{"formula": "Au4InSb", "sg": "R3", "xc": "PET-OMAD-S (machine-learned potential)", "enthalpy of formation [eV atom⁻¹]": -0.04}
{"formula": "Na6VWO8", "sg": "P2", "xc": "GGA-PBEsol", "enthalpy of formation [eV atom⁻¹]": -2.02}
{"formula": "VPF", "sg": "Cmmm", "xc": "PW91", "remark": "not the ground state", "enthalpy of formation [eV atom⁻¹]": -1.28}
{"formula": "Fe2Sn", "sg": "Cmmm", "xc": "GGA-PBEsol", "enthalpy of formation [eV atom⁻¹]": 0.28}
{"formula": "ordered Hg0.5Zn0.5O", "sg": "P3m1", "xc": "revPBE", "enthalpy of formation [eV atom⁻¹]": -0.81}
{"formula": "Mg6ZnS7", "sg": "I-4m2", "xc": "MACE-MPA-0 (machine-learned potential)", "enthalpy of formation [eV atom⁻¹]": -1.33}
{"formula": "PtAgCu3", "sg": "R3m", "xc": "DFT-LDA", "enthalpy of formation [eV atom⁻¹]": 0.01}
{"formula": "Sn3MoSe4Te4", "sg": "P3m1", "xc": "r2SCAN meta-GGA", "remark": "doubtful: it includes the strain energy of another functional's geometry", "enthalpy of formation [eV atom⁻¹]": -0.07}
{"formula": "Hf3W3Zn4", "sg": "Amm2", "xc": "DFT-LDA", "remark": "doubtful: it includes the strain energy of another functional's geometry", "enthalpy of formation [eV atom⁻¹]": 0.14}
{"formula": "CoNi2B3", "sg": "Cmcm", "xc": "PET-OMat-S (machine-learned potential)", "enthalpy of formation [eV atom⁻¹]": -0.27}
{"formula": "magnesium hafnate", "sg": "I4/mcm", "xc": "r2SCAN meta-GGA", "remark": "doubtful: it includes the strain energy of another functional's geometry", "enthalpy of formation [eV atom⁻¹]": -3.17}
{"formula": "Ga6PAs5", "sg": "P3m1", "xc": "PBEsol+D3(BJ)", "remark": "doubtful: it includes the strain energy of another functional's geometry", "enthalpy of formation [eV atom⁻¹]": -0.28}
{"formula": "Cs2ZrWCl6", "sg": "P-3m1", "xc": "GGA-PBEsol", "enthalpy of formation [eV atom⁻¹]": -1.41}
{"formula": "AgH4SbO4", "sg": "P2/m", "xc": "vdW-DF2", "remark": "doubtful: it includes the strain energy of another functional's geometry", "enthalpy of formation [eV atom⁻¹]": -0.86}
{"formula": "vanadium dioxide", "sg": "P2_1/c", "xc": "GGA-PBE", "enthalpy of formation [eV atom⁻¹]": -2.27, "lab value": "formation enthalpy -342 kcal/mol for V2O4, or -2.47 eV/atom (298 K)"}
{"formula": "InGa2N3", "sg": "P3m1", "xc": "PET-OMat-S (machine-learned potential)", "enthalpy of formation [eV atom⁻¹]": -0.27}
{"formula": "V4NbN5", "sg": "R-3m", "xc": "r2SCAN meta-GGA", "enthalpy of formation [eV atom⁻¹]": -1.12}
{"formula": "Ga2InBN4", "sg": "Pm", "xc": "PET-OMAD-S (machine-learned potential)", "enthalpy of formation [eV atom⁻¹]": -0.35}
{"formula": "PbCaHf2O6", "sg": "P4/mmm", "xc": "r2SCAN+rVV10", "enthalpy of formation [eV atom⁻¹]": -3.15}
{"formula": "AgAsSe2", "sg": "R-3m", "xc": "GGA-PBE", "enthalpy of formation [eV atom⁻¹]": -0.08, "lab value": "AgAsSe2 (phase not stated): formation enthalpy -54.4 kJ/mol (298 K, EMF)"}
{"formula": "Ge2InSbTe5", "sg": "P-3m1", "case": "P-3m1 ordering, 0% unlike pairs", "xc": "r2SCAN+rVV10", "remark": "doubtful: it includes the strain energy of another functional's geometry", "enthalpy of formation [eV atom⁻¹]": -0.15}
{"formula": "Mg2Mn2As", "sg": "Fmm2", "xc": "GGA-PBE", "enthalpy of formation [eV atom⁻¹]": 0.08}
{"formula": "InGa2AsBi2", "sg": "Cm", "xc": "GGA-PBE", "enthalpy of formation [eV atom⁻¹]": -0.07}
{"formula": "Hg2CoF6", "sg": "Pnnm", "xc": "PBE+U", "enthalpy of formation [eV atom⁻¹]": -1.90}